Compound & Space group & System & Theory & Result & observed \\
\hline
EuMg & Pm-3m & -3% [001] uniaxial strain & DFT-PBE & density 4.616 g/cm^3; average distance from each atom to its closest neighbor 3.455 Å; shortest bond length from Mg to its first coordination sphere 3.455 Å; longest center-to-vertex distance in the Mg coordination polyhedron 3.455 Å; ⟨ε$_{⊥}$⟩ 1.086 % & - \\
InAlBi2 & R-3m & +3% uniaxial strain along [0001] & DFT-PBE & mean density of states in a window of roughly ±0.2 eV centred on E$_{F}$ 0.595 states/eV per atom; average band velocity magnitude at E$_{F}$ 8.198 10⁵ m/s & - \\
sphalerite ZnSe & - & +3.6% biaxial strain parallel to (001), zero out-of-plane strain & DFT-PBEsol & orientationally averaged effective hole mass (harmonic average) 0.191 m₀; strain-induced change in total energy 22.75 meV atom⁻¹; average in-plane stress (σ$_{xx}$ + σ$_{yy}$)/2 (tensile > 0) 4.354 GPa & unstrained ZnSe (F-43m): hole mass = 0.6 m_e (density-of-states) \\
ordered In$_{0.75}$Ga$_{0.25}$Te & - & two-dimensional (2D) nanosheet, in-plane ε$_{xx}$ = ε$_{yy}$ = +3% & DFT-PBE & CBM depth below vacuum 4.47 eV & - \\